DFT results

Y$_4$ZnS$_3$ (I4/mmm) was studied in r2SCAN, where its bulk modulus B equals 84 GPa.
Within r2SCAN, Ti$_4$Ta$_4$C$_5$N$_3$ (R$\bar{3}$m) is found to have a bulk modulus B of 308 GPa.
Cu$_2$InBSe$_4$ (I$\bar{4}$) was studied in r2SCAN, where its bulk modulus B equals 75 GPa.
V$_3$SiC$_2$ (P6$_3$/mmc) was studied in r2SCAN, where its bulk modulus B equals 237 GPa.
Within r2SCAN, Mg$_{13}$HgSi$_7$ (R3) is found to have a bulk modulus B of 59 GPa.
Within r2SCAN, Be$_3$N$_2$ (beryllium nitride) (Ia$\bar{3}$) is found to have a bulk modulus B of 227 GPa.
Within r2SCAN, Na5NiO4 (Pbca) is found to have a bulk modulus B of 45 GPa.
Within PBEsol, Ti$_3$BeC$_3$ (P6$_3$/mmc) is found to have a bulk modulus B of 218 GPa.
Within r2SCAN, Mg2Ti2WN5 (P63/mmc) is found to have a bulk modulus B of 256 GPa.
GdZr$_2$Ni$_2$RuSb$_3$ (P3m1) was studied in r2SCAN, where its bulk modulus B equals 120 GPa.
Within r2SCAN, RuVO$_4$ (Cmmm) is found to have a bulk modulus B of 254 GPa.
BaS8 (C2) was studied in r2SCAN, where its bulk modulus B equals 14 GPa.
Within r2SCAN, Sn$_2$Ge$_3$PI (Fdd2) is found to have a bulk modulus B of 51 GPa.
Sr$_3$Ca$_3$SnGeS$_8$ (R3m) was studied in r²SCAN+rVV10, where its bulk modulus B equals 51 GPa.
Within r²SCAN+rVV10, W$_4$Al$_3$B$_4$ (Immm) is found to have a bulk modulus B of 242 GPa.
Within r2SCAN, Li$_3$MgB$_6$C$_6$ (P$\bar{3}$1m) is found to have a bulk modulus B of 150 GPa.
Ti$_2$WReN$_4$ (P$\bar{6}$m2) was studied in r2SCAN, where its bulk modulus B equals 340 GPa.
Mg4Ta3Au5 (P4/mmm) was studied in r2SCAN, where its bulk modulus B equals 117 GPa.
Within r²SCAN+D4, La$_2$Sc$_2$TeSe$_5$ (Amm2) is found to have a bulk modulus B of 66 GPa.
Within r²SCAN+rVV10, InSb$_2$S$_4$Cl (C2/m) is found to have a bulk modulus B of 35 GPa.
Within PBEsol, Zr$_4$Mo$_4$Ge$_3$C$_5$ (P$\bar{3}$m1) is found to have a bulk modulus B of 208 GPa.
Hg$_2$Zn (I4/mmm) was studied in r2SCAN, where its bulk modulus B equals 45 GPa.
Within r2SCAN, Cd$_2$Ge$_2$AsP$_3$ (C2) is found to have a bulk modulus B of 70 GPa.
BaTeF$_6$ (P2$_1$2$_1$2$_1$) was studied in r2SCAN, where its bulk modulus B equals 35 GPa.
Mn$_2$Ge (P6$_3$/mmc) was studied in r2SCAN, where its bulk modulus B equals 87 GPa.
Within r2SCAN, Ge$_4$Si (P4$_1$2$_1$2) is found to have a bulk modulus B of 74 GPa.
BaYbFe6Pt2Sb24 (R-3) was studied in r2SCAN, where its bulk modulus B equals 94 GPa.
Within r2SCAN, CsInSb$_3$As (Pnma) is found to have a bulk modulus B of 24 GPa.
PdAuAl$_2$ (Fm$\bar{3}$m) was studied in r2SCAN, where its bulk modulus B equals 160 GPa.
HgV$_2$O$_6$ (mercury(II) metavanadate) (C2/m) was studied in r2SCAN, where its bulk modulus B equals 24 GPa.
Cu$_2$ZnPtO$_4$ (Cmmm) was studied in r²SCAN+U, where its bulk modulus B equals 168 GPa.
YbS$_2$ (Pa$\bar{3}$) was studied in r2SCAN, where its bulk modulus B equals 58 GPa.